Computed values

r²SCAN+rVV10 run on Cs4ReO5 (I4) finished: effective valence band density of states (300 K) = 2.3e+20 cm^-3, energy separation to the next valence band of the same spin = 2.56 eV, separation of the valence-band edges of the two spin channels = 2.34 eV